Relaxed structures from a DFT study of Be at the coincidence interface of Mo(001) with TiN(001)

They can include metastable forms and reference structures, such as a clean host or a free molecule. Learned potentials proposed many of the starting structures, and made any amorphous part.

A periodic cell (1 Be and 127 Mo atoms), relaxed in r2SCAN:
128
Lattice="12.6031 0 0 0 12.6031 0 0 0 12.6031" pbc="T T T"
Mo 3.095 0.001 0
Mo 6.301 0.001 0
Mo 9.507 0 -0.001
Mo 0 3.096 0
Mo 6.301 3.149 -0.001
Mo 9.453 3.15 0
Mo 3.149 3.15 -0.001
Mo 0 6.302 0
Mo 3.149 6.303 -0.001
Mo 6.301 6.302 0
Mo 9.453 6.302 0
Mo -0.001 9.508 0
Mo 3.149 9.455 -0.001
Mo 6.301 9.455 0
Mo 9.453 9.454 0
Mo 1.574 1.576 1.574
Mo 4.724 1.575 1.573
Mo 7.876 1.574 1.573
Mo 11.027 1.577 1.575
Mo 1.573 4.726 1.572
Mo 4.723 4.725 1.574
Mo 7.879 4.724 1.574
Mo 11.03 4.726 1.572
Mo 1.572 7.879 1.572
Mo 4.723 7.88 1.575
Mo 7.88 7.881 1.574
Mo 11.029 7.878 1.573
Mo 1.576 11.029 1.574
Mo 4.725 11.032 1.571
Mo 7.877 11.03 1.573
Mo 11.026 11.027 1.577
Mo -0.001 0.001 3.095
Mo 3.149 0.001 3.15
Mo 6.301 0.001 3.147
Mo 9.453 0.001 3.149
Mo 3.146 3.147 3.146
Mo 6.301 3.149 3.148
Mo 9.456 3.148 3.147
Mo 0 3.15 3.149
Mo 0 6.302 3.148
Mo 3.148 6.303 3.147
Mo 9.455 6.302 3.148
Mo -0.001 9.455 3.149
Mo 3.146 9.457 3.146
Mo 6.301 9.455 3.147
Mo 9.456 9.458 3.147
Mo 6.301 6.302 3.155
Mo 1.572 1.574 4.724
Mo 4.723 1.575 4.723
Mo 7.88 1.575 4.723
Mo 11.03 1.574 4.725
Mo 1.574 4.724 4.723
Mo 4.726 4.728 4.726
Mo 7.876 4.727 4.726
Mo 11.028 4.724 4.723
Mo 1.575 7.881 4.723
Mo 4.726 7.878 4.726
Mo 7.877 7.878 4.726
Mo 11.029 7.88 4.723
Mo 1.572 11.031 4.725
Mo 4.723 11.029 4.723
Mo 7.88 11.03 4.723
Mo 11.03 11.03 4.726
Mo 0 0.001 6.301
Mo 3.147 0.001 6.302
Mo 6.301 0.001 6.301
Mo 9.456 0.001 6.301
Mo 0 3.149 6.301
Mo 3.148 3.149 6.301
Mo 9.454 3.149 6.301
Mo 6.301 3.157 6.301
Mo 0 6.302 6.301
Mo 3.156 6.302 6.301
Mo 6.301 6.302 6.301
Mo 9.447 6.302 6.302
Mo 6.302 9.447 6.301
Mo -0.001 9.455 6.301
Mo 3.148 9.455 6.301
Mo 9.454 9.455 6.301
Mo 1.573 1.574 7.876
Mo 4.723 1.574 7.879
Mo 7.88 1.575 7.88
Mo 11.03 1.573 7.877
Mo 1.574 4.724 7.88
Mo 4.726 4.726 7.877
Mo 7.877 4.727 7.876
Mo 11.028 4.723 7.88
Mo 1.574 7.88 7.88
Mo 4.727 7.877 7.876
Mo 7.877 7.876 7.876
Mo 11.028 7.88 7.88
Mo 1.573 11.03 7.878
Mo 4.723 11.029 7.879
Mo 7.88 11.029 7.88
Mo 11.03 11.03 7.878
Mo 6.301 6.302 9.448
Mo 0 0 9.508
Mo 3.15 0 9.453
Mo 6.302 0.001 9.455
Mo 9.453 0 9.453
Mo 0 3.15 9.453
Mo 3.146 3.146 9.456
Mo 6.301 3.149 9.455
Mo 9.456 3.147 9.457
Mo -0.001 6.302 9.454
Mo 3.147 6.302 9.454
Mo 9.454 6.301 9.455
Mo -0.001 9.454 9.454
Mo 3.146 9.456 9.455
Mo 6.301 9.455 9.454
Mo 9.456 9.457 9.457
Mo 1.576 1.577 11.025
Mo 4.725 1.574 11.03
Mo 7.877 1.573 11.031
Mo 11.027 1.575 11.028
Mo 1.573 4.726 11.029
Mo 4.723 4.724 11.029
Mo 7.879 4.724 11.028
Mo 11.03 4.726 11.03
Mo 1.572 7.878 11.03
Mo 4.723 7.88 11.029
Mo 7.879 7.879 11.028
Mo 11.03 7.878 11.03
Mo 1.575 11.027 11.027
Mo 4.726 11.03 11.029
Mo 7.878 11.03 11.03
Mo 11.028 11.029 11.028
Be 0.001 0.001 12.602

A periodic cell (1 Be and 128 Mo atoms), relaxed in r2SCAN:
129
Lattice="12.6031 0 0 0 12.6031 0 0 0 12.6031" pbc="T T T"
Be 1.577 1.569 0
Mo 6.301 3.141 0.001
Mo 9.455 3.14 0.001
Mo 3.172 3.165 0
Mo 12.583 3.166 0.002
Mo 0.006 6.293 0.001
Mo 3.148 6.294 0
Mo 6.302 6.294 0
Mo 9.454 6.294 0.001
Mo 0.005 9.447 0.001
Mo 3.148 9.447 0
Mo 6.302 9.447 0
Mo 9.455 9.446 0.001
Mo 3.173 12.575 -0.001
Mo 6.301 12.601 0
Mo 9.456 12.6 0
Mo 12.585 12.575 0.002
Mo 4.721 1.568 1.589
Mo 7.879 1.569 1.574
Mo 11.036 1.569 1.589
Mo 1.577 4.713 1.59
Mo 4.737 4.729 1.579
Mo 7.879 4.72 1.575
Mo 11.021 4.729 1.579
Mo 1.577 7.871 1.574
Mo 4.728 7.871 1.575
Mo 7.879 7.87 1.57
Mo 11.03 7.871 1.574
Mo 1.578 11.028 1.589
Mo 4.737 11.012 1.579
Mo 7.879 11.021 1.574
Mo 11.021 11.013 1.579
Mo 1.579 1.571 2.027
Mo 6.312 3.145 3.149
Mo 3.154 6.303 3.15
Mo 6.305 6.296 3.149
Mo 9.453 6.296 3.15
Mo 3.154 9.438 3.149
Mo 6.305 9.445 3.149
Mo 9.453 9.444 3.149
Mo 6.312 12.597 3.149
Mo 9.446 3.145 3.15
Mo 3.199 3.19 3.205
Mo 12.559 3.191 3.208
Mo 0.002 6.303 3.151
Mo 0.001 9.438 3.15
Mo 3.199 12.552 3.206
Mo 9.446 12.596 3.15
Mo 12.559 12.552 3.206
Mo 4.741 1.569 4.739
Mo 7.878 1.569 4.725
Mo 11.015 1.569 4.739
Mo 1.577 4.734 4.74
Mo 4.742 4.735 4.729
Mo 7.878 4.722 4.726
Mo 11.015 4.734 4.73
Mo 1.577 7.87 4.726
Mo 4.729 7.871 4.725
Mo 7.879 7.871 4.723
Mo 11.027 7.87 4.724
Mo 1.578 11.007 4.739
Mo 4.742 11.007 4.729
Mo 7.879 11.019 4.725
Mo 11.015 11.007 4.73
Mo 1.576 1.57 4.802
Mo 6.311 3.148 6.302
Mo 9.445 3.149 6.303
Mo 3.167 3.158 6.302
Mo 12.589 3.159 6.303
Mo 3.157 6.303 6.302
Mo 6.305 6.298 6.302
Mo 9.452 6.298 6.302
Mo 12.6 6.303 6.303
Mo 3.156 9.437 6.302
Mo 6.305 9.443 6.302
Mo 9.452 9.443 6.302
Mo 12.599 9.438 6.302
Mo 3.167 12.582 6.301
Mo 6.312 12.592 6.301
Mo 9.445 12.592 6.302
Mo 12.59 12.583 6.303
Mo 1.577 1.568 7.802
Mo 4.741 1.568 7.865
Mo 7.878 1.568 7.879
Mo 11.015 1.569 7.865
Mo 1.576 4.734 7.865
Mo 4.741 4.733 7.874
Mo 7.878 4.722 7.879
Mo 11.014 4.733 7.875
Mo 1.577 7.87 7.878
Mo 4.73 7.87 7.88
Mo 7.878 7.87 7.881
Mo 11.027 7.87 7.879
Mo 1.576 11.007 7.864
Mo 4.741 11.007 7.874
Mo 7.878 11.019 7.878
Mo 11.014 11.006 7.875
Mo 3.197 3.189 9.398
Mo 12.558 3.189 9.399
Mo 3.197 12.55 9.396
Mo 12.558 12.551 9.399
Mo 6.31 3.145 9.454
Mo 9.445 3.144 9.455
Mo -0.001 6.302 9.455
Mo 3.153 6.302 9.454
Mo 6.303 6.296 9.455
Mo 9.452 6.296 9.455
Mo -0.001 9.437 9.454
Mo 3.152 9.437 9.454
Mo 6.303 9.444 9.454
Mo 9.452 9.444 9.455
Mo 6.31 12.595 9.454
Mo 9.445 12.595 9.455
Mo 1.575 1.566 10.576
Mo 4.72 1.569 11.015
Mo 7.877 1.568 11.03
Mo 11.036 1.569 11.015
Mo 1.576 4.712 11.015
Mo 4.735 4.728 11.025
Mo 7.877 4.719 11.03
Mo 11.019 4.729 11.025
Mo 1.577 7.87 11.03
Mo 4.727 7.87 11.03
Mo 7.877 7.87 11.034
Mo 11.029 7.87 11.029
Mo 1.576 11.027 11.014
Mo 4.736 11.011 11.025
Mo 7.878 11.021 11.029
Mo 11.02 11.012 11.025

A periodic cell (1 Be, 73 Mo, 36 N and 36 Ti atoms), relaxed in r2SCAN with the first 26 atoms held:
146
Lattice="6.3013 6.3013 0 -6.3013 6.3013 0 -0.3913 -0.3913 23.6406" pbc="T T T"
Ti 0.128 2.231 19.224
N -2.032 6.373 19.151
Ti 2.118 4.221 19.257
N -4.114 4.291 19.339
Ti 0.077 6.375 19.267
Ti -2.03 8.482 19.267
Ti 2.101 8.51 19.252
Ti 0.106 10.506 19.252
Ti -2.035 4.213 19.351
N 0.045 4.298 19.352
N 4.235 4.281 19.358
N 2.178 6.338 19.358
Ti -4.191 6.37 19.351
Ti 4.269 6.372 19.354
N 0.043 8.448 19.354
N -4.107 8.45 19.352
N 0.029 0.049 19.465
N -2.054 2.132 19.465
Mo -3.588 4.816 21.495
Mo -0.289 4.812 21.5
Mo 2.977 5.08 21.509
Mo -3.592 8.115 21.5
Mo -0.277 8.128 21.508
Mo -0.518 1.585 21.584
Mo 3.044 7.966 21.555
Mo -0.438 11.449 21.555
Mo 0.067 2.17 0.998
Mo -3.088 5.318 0.988
Mo 0.054 5.32 0.98
Mo 3.194 5.297 0.99
Mo -3.083 8.459 0.981
Mo 0.048 8.452 0.983
Mo 3.191 8.469 1.002
Mo 0.064 11.596 1.002
Mo -1.52 3.744 2.54
Mo 1.633 3.736 2.531
Mo -4.662 6.885 2.539
Mo -1.517 6.887 2.515
Mo 1.625 6.883 2.533
Mo -1.52 10.03 2.533
Mo 1.63 10.034 2.541
Mo 4.781 6.884 2.586
Mo 0.057 2.162 4.129
Mo 0.055 5.32 4.144
Mo -3.087 8.46 4.145
Mo -3.095 5.31 4.157
Mo 3.204 5.307 4.157
Mo 0.054 8.46 4.164
Mo 3.197 8.461 4.153
Mo 0.057 11.602 4.152
Mo -1.53 3.745 5.69
Mo 1.642 3.746 5.688
Mo -4.661 6.875 5.689
Mo -1.521 6.885 5.706
Mo 1.634 6.884 5.709
Mo 4.769 6.873 5.705
Mo -1.521 10.039 5.71
Mo 1.632 10.037 5.712
Mo 0.056 2.16 7.199
Mo -3.094 5.311 7.331
Mo 3.206 5.308 7.328
Mo 0.056 5.352 7.296
Mo -3.052 8.461 7.296
Mo 0.054 8.459 7.315
Mo 3.165 8.461 7.295
Mo 0.056 11.57 7.295
Mo -1.392 3.61 8.755
Mo 1.508 3.612 8.756
Mo -4.795 7.01 8.754
Mo 4.908 7.01 8.76
Mo -1.562 6.841 8.893
Mo 1.677 6.84 8.889
Mo -1.564 10.082 8.893
Mo 1.678 10.08 8.888
Be 0.058 8.462 9.973
Mo 0.057 2.156 10.559
Mo 0.064 5.814 10.689
Mo -2.596 8.465 10.686
Mo 2.696 8.46 10.694
Mo 0.059 11.105 10.693
Mo -2.185 4.393 10.982
Mo 2.296 4.4 10.984
Mo -4.011 6.222 10.983
Mo 4.123 6.229 10.99
Ti 0.06 8.465 12.578
N 0.058 6.358 12.81
N -2.048 8.463 12.807
N 2.161 8.46 12.825
N 0.055 10.567 12.824
N 0.055 2.158 12.879
Ti 0.055 0.112 12.967
Ti -1.993 2.16 12.968
Ti 2.106 2.164 12.97
Ti -4.192 4.213 13.005
Ti 0.059 4.208 12.968
N -2.043 4.261 13.013
N 2.158 4.262 13.022
N -4.145 6.362 13.014
Ti -1.996 6.408 12.99
Ti 2.112 6.408 13.003
N 4.259 6.363 13.027
Ti -1.997 10.518 13.002
Ti -2.041 4.257 15.044
Ti -4.148 6.363 15.044
N -2.045 6.361 15.037
Ti 0.059 6.388 15.031
Ti -2.017 8.465 15.03
N 0.059 8.464 14.998
N -2.053 2.161 15.079
Ti 0.057 2.161 15.118
N -4.142 4.263 15.065
N 0.056 4.272 15.066
Ti 2.154 4.258 15.063
N 4.259 4.264 15.066
N -6.244 6.353 15.079
N 2.161 6.363 15.066
Ti 4.263 6.366 15.064
N -4.133 8.461 15.066
Ti 2.134 8.463 15.057
Ti 0.057 10.539 15.056
Ti 0.041 0.057 17.241
Ti -2.047 2.144 17.241
N 0.056 2.16 17.189
N -2.045 4.249 17.203
Ti -4.127 4.279 17.177
Ti 0.039 4.282 17.194
N 2.158 4.262 17.181
Ti 4.259 4.287 17.195
N -4.155 6.361 17.203
Ti -2.049 6.355 17.182
N 0.064 6.365 17.172
Ti 2.182 6.363 17.194
N 4.262 6.366 17.223
Ti -4.124 8.443 17.194
N -2.04 8.47 17.172
Ti 0.046 8.451 17.198
N 2.159 8.463 17.175
N 0.058 10.563 17.175
Mo -1.912 6.494 22.95
Mo 1.241 3.345 22.995
Mo -1.909 3.367 23.033
Mo -5.039 6.496 23.031
Mo 1.222 6.498 22.991
Mo -1.906 9.627 22.991
Mo 1.232 9.636 23.001
Mo 4.384 6.488 23.18

A periodic cell (1 Be, 73 Mo, 36 N and 36 Ti atoms), relaxed in r2SCAN with the first 26 atoms held:
146
Lattice="6.3013 6.3013 0 -6.3013 6.3013 0 -0.3913 -0.3913 23.6406" pbc="T T T"
Ti 0.128 2.231 19.224
N -2.032 6.373 19.151
Ti 2.118 4.221 19.257
N -4.114 4.291 19.339
Ti 0.077 6.375 19.267
Ti -2.03 8.482 19.267
Ti 2.101 8.51 19.252
Ti 0.106 10.506 19.252
Ti -2.035 4.213 19.351
N 0.045 4.298 19.352
N 4.235 4.281 19.358
N 2.178 6.338 19.358
Ti -4.191 6.37 19.351
Ti 4.269 6.372 19.354
N 0.043 8.448 19.354
N -4.107 8.45 19.352
N 0.029 0.049 19.465
N -2.054 2.132 19.465
Mo -3.588 4.816 21.495
Mo -0.289 4.812 21.5
Mo 2.977 5.08 21.509
Mo -3.592 8.115 21.5
Mo -0.277 8.128 21.508
Mo -0.518 1.585 21.584
Mo 3.044 7.966 21.555
Mo -0.438 11.449 21.555
Mo 0.094 2.142 1.013
Mo -3.062 5.29 0.992
Mo 0.084 5.293 0.987
Mo 3.223 5.268 1
Mo -3.056 8.43 0.988
Mo 0.074 8.426 0.986
Mo 3.216 8.44 1.011
Mo 0.091 11.569 1.011
Mo 1.672 3.695 2.546
Mo -1.481 6.849 2.524
Mo -1.481 3.704 2.561
Mo -4.624 6.844 2.568
Mo 1.664 6.841 2.553
Mo 4.82 6.843 2.602
Mo -1.483 9.991 2.558
Mo 1.667 9.996 2.551
Mo 0.107 8.408 4.145
Mo 0.111 2.108 4.161
Mo -3.042 5.258 4.155
Mo 0.111 5.262 4.151
Mo 3.258 5.254 4.172
Mo -3.039 8.41 4.158
Mo 3.255 8.406 4.159
Mo 0.106 11.556 4.168
Mo -1.456 3.669 5.724
Mo 1.704 3.677 5.712
Mo -4.606 6.82 5.745
Mo -1.458 6.82 5.708
Mo 1.7 6.818 5.74
Mo 4.839 6.812 5.73
Mo 1.694 9.975 5.712
Mo -1.462 9.98 5.757
Mo 0.139 2.078 7.287
Mo -3.008 5.227 7.332
Mo 0.125 5.243 7.31
Mo -3.007 8.361 7.33
Mo 0.12 8.394 7.262
Mo 3.274 8.393 7.308
Mo 0.155 11.525 7.335
Mo 3.287 5.226 7.367
Mo 1.605 3.519 8.774
Mo -1.442 6.806 8.828
Mo 4.999 6.916 8.778
Mo 1.716 9.963 8.823
Mo -1.407 3.629 8.885
Mo 1.774 6.744 8.946
Mo -4.548 6.769 8.971
Mo -1.514 10.033 9.009
Mo 0.15 8.385 10.117
Mo -2.77 4.984 10.496
Mo 0.05 5.528 10.51
Mo 2.997 8.468 10.509
Mo 0.226 1.981 10.63
Mo -2.796 8.27 10.614
Mo 0.249 11.311 10.621
Mo 2.304 4.38 11.003
Mo 4.14 6.209 11.008
Be -4.323 6.538 11.468
N 0.012 6.35 12.795
N -2.102 8.458 12.815
Ti 0.025 8.495 12.796
N 2.169 8.504 12.811
N 0.057 10.621 12.835
N 0.019 2.192 12.887
Ti -4.181 4.249 12.89
N -2.101 4.317 12.861
Ti -2.033 6.396 12.885
Ti 2.066 6.454 12.926
Ti 0.007 0.123 12.997
Ti -2.042 2.24 12.951
Ti 2.091 2.209 12.999
Ti -0.02 4.255 12.959
N 2.138 4.283 13.013
N 4.235 6.382 13.017
Ti -1.983 10.5 12.953
N -4.202 6.416 13.093
N -4.163 4.277 15.032
Ti -2.088 4.303 15.034
N 0.029 4.29 15.043
Ti 2.138 4.291 15.04
N 4.247 4.274 15.047
N -2.06 6.38 15.003
Ti 0.042 6.386 15.021
N 2.135 6.388 15.039
Ti 4.228 6.381 15.041
Ti -2.052 8.468 15.02
N 0.042 8.479 14.983
Ti 2.133 8.483 15.046
Ti 0.054 10.572 15.047
N 0.032 0.075 15.098
N -2.073 2.185 15.056
Ti 0.032 2.183 15.099
N 2.142 2.183 15.084
Ti -4.164 6.376 15.062
Ti 0.024 0.066 17.243
Ti -2.056 2.153 17.231
N 0.044 2.173 17.182
Ti -4.132 4.287 17.189
N -2.054 4.259 17.196
Ti 0.026 4.292 17.174
N 2.148 4.274 17.177
Ti 4.25 4.299 17.198
N -4.164 6.369 17.213
Ti -2.057 6.362 17.189
N 0.054 6.374 17.165
Ti 2.178 6.371 17.197
N 4.251 6.376 17.217
Ti -4.133 8.456 17.193
N -2.049 8.478 17.169
Ti 0.037 8.457 17.167
N 2.149 8.472 17.168
N 0.049 10.57 17.172
Mo 1.253 3.331 23.003
Mo -1.896 3.352 23.044
Mo -5.028 6.481 23.043
Mo -1.9 6.477 22.956
Mo 1.236 6.484 23.005
Mo -1.894 9.615 23.005
Mo 1.248 9.621 23.009
Mo 4.396 6.472 23.188

A periodic cell (1 Be, 73 Mo, 36 N and 36 Ti atoms), relaxed in r2SCAN with the first 26 atoms held:
146
Lattice="6.3013 6.3013 0 -6.3013 6.3013 0 -0.3913 -0.3913 23.6406" pbc="T T T"
Ti 0.128 2.231 19.224
N -2.032 6.373 19.151
Ti 2.118 4.221 19.257
N -4.114 4.291 19.339
Ti 0.077 6.375 19.267
Ti -2.03 8.482 19.267
Ti 2.101 8.51 19.252
Ti 0.106 10.506 19.252
Ti -2.035 4.213 19.351
N 0.045 4.298 19.352
N 4.235 4.281 19.358
N 2.178 6.338 19.358
Ti -4.191 6.37 19.351
Ti 4.269 6.372 19.354
N 0.043 8.448 19.354
N -4.107 8.45 19.352
N 0.029 0.049 19.465
N -2.054 2.132 19.465
Mo -3.588 4.816 21.495
Mo -0.289 4.812 21.5
Mo 2.977 5.08 21.509
Mo -3.592 8.115 21.5
Mo -0.277 8.128 21.508
Mo -0.518 1.585 21.584
Mo 3.044 7.966 21.555
Mo -0.438 11.449 21.555
Mo 0.04 2.144 1.013
Mo -3.117 5.289 0.998
Mo 0.026 5.294 0.989
Mo 3.167 5.272 0.99
Mo -3.11 8.432 0.99
Mo 0.02 8.426 0.984
Mo 3.162 8.441 1.011
Mo 0.035 11.569 1.011
Mo -1.559 6.846 2.536
Mo 1.586 6.846 2.542
Mo -1.56 9.991 2.542
Mo -1.561 3.704 2.554
Mo 1.593 3.698 2.555
Mo -4.702 6.845 2.553
Mo 4.741 6.845 2.618
Mo 1.591 9.997 2.567
Mo 0.003 8.409 4.144
Mo 0.005 2.109 4.159
Mo -3.148 5.258 4.169
Mo 0 5.264 4.152
Mo 3.151 5.256 4.154
Mo -3.143 8.406 4.152
Mo 3.151 8.412 4.168
Mo 0.006 11.557 4.168
Mo -1.59 3.677 5.712
Mo 1.569 3.674 5.725
Mo -4.73 6.816 5.711
Mo -1.588 6.818 5.739
Mo 1.57 6.823 5.71
Mo -1.583 9.977 5.711
Mo 4.714 6.82 5.761
Mo 1.574 9.981 5.758
Mo -0.027 2.079 7.285
Mo -0.013 5.243 7.31
Mo 3.121 5.227 7.33
Mo -3.162 8.395 7.31
Mo -0.012 8.395 7.262
Mo 3.119 8.364 7.332
Mo -0.042 11.527 7.334
Mo -3.173 5.233 7.369
Mo -1.49 3.525 8.773
Mo 1.556 6.806 8.824
Mo -4.883 6.917 8.772
Mo -1.603 9.964 8.824
Mo 1.519 3.627 8.89
Mo -1.659 6.75 8.951
Mo 4.662 6.77 8.976
Mo 1.629 10.037 9.004
Mo -0.017 8.392 10.114
Mo 2.886 4.99 10.493
Mo 0.067 5.535 10.517
Mo -2.878 8.471 10.513
Mo -0.119 1.985 10.632
Mo 2.912 8.264 10.616
Mo -0.14 11.318 10.615
Mo -2.199 4.377 11.001
Mo -4.03 6.205 11.001
Be 4.431 6.535 11.479
N 0.1 6.347 12.793
N -2.058 8.505 12.792
Ti 0.084 8.49 12.802
N 2.213 8.453 12.831
N 0.048 10.618 12.833
N 0.086 2.19 12.886
N 2.215 4.318 12.875
Ti 2.148 6.393 12.888
Ti -1.953 6.453 12.921
Ti -2.012 10.553 12.887
Ti 0.1 0.121 12.999
Ti -1.984 2.205 12.997
Ti 2.149 2.236 12.955
Ti -4.211 4.194 12.954
N -2.027 4.281 13.005
Ti 0.132 4.252 12.955
N -4.125 6.38 13.005
N 4.311 6.415 13.108
N 2.185 2.184 15.043
N -4.133 4.273 15.046
Ti -2.026 4.285 15.022
N 0.081 4.29 15.043
N 4.277 4.277 15.033
Ti -4.119 6.377 15.022
N -2.021 6.385 15.011
Ti 0.078 6.382 15.021
N 2.173 6.381 15.033
Ti -2.022 8.485 15.021
N 0.073 8.478 14.981
Ti 2.167 8.466 15.047
Ti 0.059 10.571 15.048
N -2.029 2.183 15.098
Ti 0.077 2.183 15.095
Ti 2.196 4.3 15.058
N -6.222 6.376 15.099
Ti 4.275 6.378 15.087
Ti 0.052 0.065 17.243
Ti -2.039 2.155 17.243
N 0.068 2.172 17.181
Ti -4.116 4.288 17.179
N -2.036 4.26 17.198
Ti 0.048 4.292 17.177
N 2.168 4.272 17.176
Ti 4.267 4.297 17.209
N -4.145 6.37 17.198
Ti -2.045 6.361 17.182
N 0.073 6.373 17.166
Ti 2.194 6.371 17.208
N 4.27 6.375 17.234
Ti -4.114 8.453 17.177
N -2.032 8.479 17.166
Ti 0.051 8.456 17.165
N 2.165 8.471 17.172
N 0.066 10.571 17.172
Mo 1.225 3.329 23.007
Mo -1.925 3.354 23.04
Mo -5.052 6.481 23.039
Mo -1.929 6.478 22.963
Mo 1.208 6.482 22.997
Mo -1.922 9.615 22.998
Mo 1.218 9.623 23.018
Mo 4.37 6.475 23.194

A periodic cell (1 Be, 73 Mo, 36 N and 36 Ti atoms), relaxed in r2SCAN with the first 26 atoms held:
146
Lattice="6.3013 6.3013 0 -6.3013 6.3013 0 -0.3913 -0.3913 23.6406" pbc="T T T"
Ti 0.128 2.231 19.224
N -2.032 6.373 19.151
Ti 2.118 4.221 19.257
N -4.114 4.291 19.339
Ti 0.077 6.375 19.267
Ti -2.03 8.482 19.267
Ti 2.101 8.51 19.252
Ti 0.106 10.506 19.252
Ti -2.035 4.213 19.351
N 0.045 4.298 19.352
N 4.235 4.281 19.358
N 2.178 6.338 19.358
Ti -4.191 6.37 19.351
Ti 4.269 6.372 19.354
N 0.043 8.448 19.354
N -4.107 8.45 19.352
N 0.029 0.049 19.465
N -2.054 2.132 19.465
Mo -3.588 4.816 21.495
Mo -0.289 4.812 21.5
Mo 2.977 5.08 21.509
Mo -3.592 8.115 21.5
Mo -0.277 8.128 21.508
Mo -0.518 1.585 21.584
Mo 3.044 7.966 21.555
Mo -0.438 11.449 21.555
Mo 0.098 2.201 1.009
Mo -3.057 5.348 0.996
Mo 3.222 5.327 0.993
Mo 0.083 5.35 0.989
Mo -3.054 8.49 0.991
Mo 0.078 8.483 0.987
Mo 3.221 8.501 1.01
Mo 0.095 11.627 1.01
Mo -1.478 6.927 2.538
Mo 1.665 6.925 2.542
Mo -1.48 10.069 2.543
Mo -1.479 3.786 2.553
Mo 1.673 3.778 2.563
Mo -4.62 6.927 2.552
Mo 4.824 6.928 2.611
Mo 1.673 10.079 2.564
Mo 0.11 8.516 4.144
Mo 0.114 2.219 4.159
Mo -3.038 5.368 4.168
Mo 0.107 5.37 4.16
Mo 3.259 5.364 4.153
Mo -3.037 8.514 4.159
Mo 3.258 8.521 4.16
Mo 0.114 11.664 4.16
Mo -1.456 3.812 5.711
Mo 1.702 3.808 5.745
Mo -4.596 6.95 5.711
Mo 1.7 6.952 5.71
Mo 4.849 6.955 5.74
Mo -1.453 10.107 5.711
Mo 1.703 10.109 5.745
Mo -1.46 6.948 5.752
Mo 0.146 2.251 7.285
Mo 0.157 5.405 7.334
Mo 3.292 5.398 7.328
Mo 0.126 8.533 7.262
Mo 3.28 8.536 7.308
Mo -3.001 8.567 7.332
Mo 0.13 11.688 7.309
Mo -3.008 5.4 7.367
Mo -1.298 3.716 8.772
Mo 1.716 6.967 8.824
Mo -4.689 7.109 8.771
Mo -1.442 10.123 8.826
Mo 4.895 7.003 8.891
Mo 1.781 10.187 8.946
Mo 1.754 3.861 8.974
Mo -1.507 6.899 9.009
Mo 0.155 8.563 10.118
Mo 3.526 5.631 10.488
Mo 3.004 8.453 10.503
Mo 0.054 11.417 10.496
Mo 0.231 2.34 10.629
Mo 0.251 5.621 10.624
Mo -2.792 8.657 10.617
Mo -2.161 4.413 11.002
Mo -3.991 6.244 11.003
Be 1.981 4.086 11.474
N 0.062 6.304 12.82
Ti 0.026 8.427 12.796
N 2.17 8.413 12.815
N -2.1 8.466 12.818
N 0.009 10.573 12.816
Ti -0.024 0.062 12.949
N 0.02 2.123 12.888
Ti -4.238 4.167 12.923
N 4.203 6.305 12.881
Ti -1.98 6.425 12.948
Ti 2.127 6.37 12.886
Ti -2.034 10.53 12.883
Ti -2.041 2.08 12.952
Ti 2.092 2.114 13.001
N -2.066 4.24 13.007
Ti 0.011 4.194 13.001
N -4.165 6.339 13.006
N 2.105 4.208 13.101
N -4.168 4.236 15.037
Ti -2.074 4.237 15.023
Ti -4.166 6.33 15.023
N -2.056 6.348 15.02
N 2.139 6.347 15.032
Ti 0.057 6.35 15.022
N 0.043 8.447 14.984
Ti 2.132 8.445 15.046
Ti -2.053 8.463 15.023
N -2.056 10.544 15.031
Ti 0.039 10.536 15.047
N 0.031 0.03 15.055
N -2.073 2.134 15.055
Ti 0.034 2.137 15.1
N 0.031 4.246 15.085
Ti 2.137 4.239 15.082
Ti 4.216 6.318 15.061
N -4.159 8.435 15.085
Ti 0.028 0.047 17.226
Ti -2.058 2.13 17.226
N 0.044 2.148 17.182
N -2.057 4.24 17.2
Ti -4.133 4.271 17.182
Ti 0.02 4.272 17.195
N 2.151 4.254 17.191
Ti 4.252 4.283 17.205
N -4.165 6.348 17.2
Ti -2.061 6.345 17.183
N 0.057 6.356 17.169
Ti 2.179 6.357 17.204
N 4.253 6.357 17.219
Ti -4.133 8.425 17.195
Ti 0.038 8.441 17.167
N -2.049 8.462 17.17
N 2.149 8.453 17.169
N 0.048 10.553 17.169
Mo -1.894 3.38 23.036
Mo 1.259 3.362 23.01
Mo -5.026 6.511 23.036
Mo -1.898 6.507 22.962
Mo 1.237 6.512 22.999
Mo -1.891 9.642 23
Mo 1.248 9.651 23.022
Mo 4.399 6.502 23.193
